{"compound": "Pb6S5Te", "space_group": "P2/m", "method": "HSE06", "cell length a [Å]": 7.419, "b-axis length [Å]": 4.286, "lattice constant c [Å]": 10.51, "density ρ [g cm⁻³]": 7.609, "average nearest-neighbor distance [Å]": 2.995, "conventional unit cell angle β [°]": 90.07}
{"compound": "ordered In₀.₁Al₀.₉Sb", "space_group": "P1, No. 1", "system": "neutral point defect Va_Sb (site 3 of 10), 40-atom host supercell, chemical potentials taken from the elemental phases", "method": "OFR2", "remark": "doubtful: it includes the strain energy of another functional's geometry", "energy of formation [eV]": 3.40}
{"compound": "InSnVBr₆", "space_group": "P312, No. 149", "system": "point defect Se_Br, on 1 of 18 sublattice sites", "method": "rev-vdW-DF2", "net spin magnetization integrated over the cell [μB]": 5, "largest local spin magnetic moment μ_spin [μB]": 2.045}
{"compound": "Ag₂Bi₂O₂SSe", "space_group": "P4mm, No. 99", "system": "point defect Te_Se, on 1 of 4 sublattice sites", "method": "rVV10", "calculated largest Eg near the Fermi energy [eV]": 0.293, "calculated ε(lowest unoccupied) − ε(highest occupied) [eV]": 0.293}
{"compound": "Zn2ZrF8", "space_group": "C2/m", "system": "(001) surface, 8.5 Å film", "method": "PBEsol", "E_vac − E_CBM [eV]": 3.44}
{"compound": "Nb2WTiSi4", "space_group": "Pmm2", "system": "Ta substituting for W, 1 in 4", "method": "PBEsol", "substitution energy E_sub [eV]": -0.53}
{"compound": "CrVO4-type InPO4", "space_group": "Cmcm", "system": "Ge substituting for In, 1 in 6", "method": "WC", "net spin magnetization integrated over the cell [μB]": 0.916, "largest local spin magnetic moment μ_spin [μB]": 0.312}
{"compound": "Nb3ReSe8", "space_group": "Cm", "method": "HSEsol", "net spin moment [μB/atom]": 0.15}
{"compound": "Li₂PdI₆", "system": "point defect Mg_Li in a sheet, on 1 of 8 sublattice sites", "method": "r2SCAN", "net spin magnetization integrated over the cell [μB]": 1, "largest local spin magnetic moment μ_spin [μB]": 0.137}
{"compound": "MnFe₂Ni", "space_group": "R-3m, No. 166", "method": "PBEsol", "remark": "doubtful", "longitudinal sound speed in the polycrystalline material [km/s]": 6.659, "shear sound speed (polycrystalline) [km/s]": 3.873, "θD from elastic constants [K]": 587.8}
{"compound": "Hf₃SSe₂Te₃", "system": "neutral point defect Va_S in a sheet, supercell size: 36 atoms", "method": "r2SCAN", "remark": "doubtful", "vacuum work function [eV]": 4.58}
{"compound": "SrAu₂ZnGa", "space_group": "I-4m2, No. 119", "system": "point defect In_Ga, on 1 of 5 sublattice sites", "method": "HSEsol", "electronic density of states near the Fermi level (within about 0.4 eV) [states/eV per atom]": 0.408}
{"compound": "CsRbMgSn", "space_group": "Amm2, No. 38", "system": "point defect As_Sn (site 1 of 2), on 1 of 8 sublattice sites", "method": "r2SCAN+D3(BJ)-ATM", "remark": "doubtful", "substitution energy E_sub [eV]": -0.76}
{"compound": "SnSi6", "space_group": "C2/m", "system": "neutral Si vacancy (site 2 of 6), 42-atom cell", "method": "HSE06", "remark": "doubtful", "net spin magnetization integrated over the cell [μB]": 0.251, "largest local spin magnetic moment μ_spin [μB]": 0.071}
{"compound": "Zr₂Sn₃S₃Se₇", "space_group": "Cm, No. 8", "system": "free-standing 2D crystal, 2-layer slab", "method": "HSE06+D3(BJ)", "remark": "doubtful: this k-mesh is coarse for a metal", "IP [eV]": 6.51}
{"compound": "Na₂US₃(010)", "space_group": "C2/m, No. 12", "system": "d_slab = 5.9 Å", "method": "PBEsol", "remark": "doubtful: the gap is so narrow that the bands may be crossed or inverted", "calculated band gap Eg [eV]": 0.12}
{"compound": "YScInN₃", "space_group": "Pmmn, No. 59", "system": "point defect Pb_In, on 1 of 8 sublattice sites", "method": "MACE-MPA-0 (machine-learned potential)", "substitution energy E_sub [eV]": 1.61}
{"compound": "Rb₂NaHgF₆", "space_group": "I4/m, No. 87", "method": "r2SCAN+SOC", "remark": "doubtful: it includes the strain energy of another functional's geometry", "formation energy [eV atom⁻¹]": -2.34}
{"compound": "Sr₂NiCu", "space_group": "R3m, No. 160", "method": "r2SCAN", "electronic density of states near the Fermi level (within about 0.4 eV) [states/eV per atom]": 0.666}
{"compound": "CrPd₂Au", "space_group": "P4/mmm, No. 123", "method": "r2SCAN+SOC", "electronic density of states near the Fermi level (within about 0.4 eV) [states/eV per atom]": 0.872, "largest local spin magnetic moment μ_spin [μB]": 3.631, "maximum on-site orbital magnetic moment (absolute value) [μB]": 0.026}
{"compound": "GdYPd₆In", "space_group": "P3m1, No. 156", "method": "r2SCAN", "formation energy [eV atom⁻¹]": -0.76}
{"compound": "V₃Mo₈", "space_group": "C2/m, No. 12", "system": "point defect Cr_V (site 2 of 2), on 1 of 9 sublattice sites", "method": "r2SCAN", "cell length a [Å]": 9.812, "b-axis length [Å]": 3.103, "lattice constant c [Å]": 11.15, "average bond length at the dopant site (8 nearest neighbors) [Å]": 2.665, "volume change per atom [%]": -0.289}
{"compound": "MnAlSi(110)", "space_group": "I4mm, No. 107", "system": "d_slab = 6.4 Å", "method": "r2SCAN", "net spin moment [μB/atom]": 0.71}
{"compound": "Ta₃Te₂", "space_group": "I4/mmm, No. 139", "system": "free-standing 2D crystal, 2-layer slab", "method": "LDA", "calculated band gap Eg [eV]": 0.00}